4H-CSi, pair made of a vanadium atom occupying a Si lattice site and a Si-on-C antisite, 4H polytype, charge state -1, C_3v symmetry by DFT-r2SCAN => average Si–Si bond length over 3 bonds to the defect Si 2.173 Å, net integrated spin magnetization 2 μB